Simulation summary

Br-loss step ScBr3* → ScBr2* + Br* on the ScSi(010) slab (Sc/Si-terminated, bulk cell edges c < a < b) by rev-vdW-DF2 => transition-state Sc–Br bond length for the bond being broken 3.67 Å, rigid-slab imaginary frequency at the first-order saddle point, given as a positive number 67 cm⁻¹, total net Bader charge of the adsorbed species in the TS geometry -0.96 e, ZPE correction to E_a,fwd -0.01 eV